* F interstitial in amorphous In-Zn-O (In:Zn = 1:2), fluoride site in the -1 state, F bound to 3 Zn (2.02, 2.13, 2.48 Å), EF at the CB edge, vs. ½F2: HSE (remark: a learned potential made the glass; not checked against measurements; one site in one model) formation energy (charge -1) -2.98 eV
* Ir(cyclo[CCH2CH2CHCHCH2CH2CH])Cp adsorbed on Ir(111): RPBE//rev-vdW-DF2 (remark: the same calculation in rev-vdW-DF2 missed its lab check) formation energy (against Ir(s), CH4(g) and H2(g)) 15.64 eV
* HCOO adsorbed on a (0001) ruthenium surface already carrying 1.9 ethylcyclopentadienyl ligands per square nanometer, 1.59 nm² of surface per periodic cell: RPBE//rev-vdW-DF2 (remark: the same calculation in rev-vdW-DF2 missed its lab check on clean surfaces) formation energy (against H2O(g), CH4(g) and H2(g)) 1.70 eV
* TiF adsorbed on Si/Ti-terminated C54-TiSi2(131) (axes a < b < c): RPBE//rev-vdW-DF2 (remark: the same calculation in rev-vdW-DF2 missed its lab check) formation energy (against Ti(s), HF(g) and H2(g)) -1.99 eV